DFT-r2SCAN predicts that ZrCo2In (space group No. 225) has a formation energy of -0.28 eV per atom.

MACE-MPA-0 (machine-learned potential) gives FeSi (space group No. 191) a formation energy of -0.29 eV per atom. Measurements on FeSi (P213) find a formation enthalpy of -80.4 kJ/mol, or -0.417 eV/atom (298 K).

MS-B86bl gives HfScIr2 (space group P42/mmc) (remark: doubtful: it includes the strain energy of another functional's geometry) a formation energy of -0.95 eV per atom.

DFT-HSE06 predicts that MgGa2SiO6 (space group No. 146) (remark: doubtful: it includes the strain energy of another functional's geometry) has a formation energy of -2.39 eV per atom.